DFT results

- the gas-phase dissociation AlMe(OiPr)⁺ → Al(OiPr)⁺ + CH3: ωB97M-V//ωB97X-D3(BJ) (remark: not checked against measurements) dissociation energy at 0 K 3.78 eV
- gas-phase dissociation W(NtBu)2(NMe2)2⁺ → W(NtBu)(NMe2)2⁺ + NtBu: ωB97M-V//ωB97X-D3(BJ) (remark: not checked against measurements) dissociation energy at 0 K 3.90 eV
- the gas-phase dissociation HfEtCl⁻ → HfCl + C2H5⁻: ωB97M-V//ωB97X-D3(BJ) (remark: not checked against measurements) dissociation energy at 0 K 3.87 eV
- breakup of free AlCl₂(PH₃)⁺ into the PH₃⁺ fragment ion and its neutral partner AlCl₂: ωB97M-V//ωB97X-D3(BJ) (remark: not checked against measurements) dissociation energy at 0 K 4.12 eV
- gas-phase dissociation TiEt⁺ (rearranged) → Ti + C2H5⁺: ωB97M-V//ωB97X-D3(BJ) (remark: not checked against measurements; a ground state's spin is unsure) dissociation energy at 0 K 3.94 eV
- unimolecular decomposition of the free GeCl₃(NH₂) cation to Cl + GeCl₂(NH₂)⁺: ωB97M-V//ωB97X-D3(BJ) (remark: not checked against measurements) dissociation energy at 0 K 1.60 eV
- gas-phase dissociation SiMe2(OSiH3)⁺ → SiMe(OSiH3)⁺ + CH3: ωB97M-V//ωB97X-D3(BJ) (remark: not checked against measurements) dissociation energy at 0 K 4.18 eV
- gas-phase fragmentation pathway [CaI]⁺ → [I]⁺ + Ca: ωB97M-V//ωB97X-D3(BJ) (remark: not checked against measurements) dissociation energy at 0 K 7.02 eV
- gas-phase dissociation Ga(vinyl)⁺ → Ga⁺ + C2H3: ωB97M-V//ωB97X-D3(BJ) (remark: not checked against measurements) dissociation energy at 0 K 1.06 eV
- unimolecular decomposition of the free NbOCl₂ cation to Cl + NbOCl⁺: ωB97M-V//ωB97X-D3(BJ) (remark: not checked against measurements) dissociation energy at 0 K 3.98 eV
- gas-phase dissociation SiMe(vinyl)⁻ → Si(vinyl)⁻ + CH3: ωB97M-V//ωB97X-D3(BJ) (remark: not checked against measurements) dissociation energy at 0 K 2.87 eV
- unimolecular decomposition of the free BBr₂I cation to Br + BBrI⁺: ωB97M-V//ωB97X-D3(BJ) (remark: not checked against measurements) dissociation energy at 0 K 1.42 eV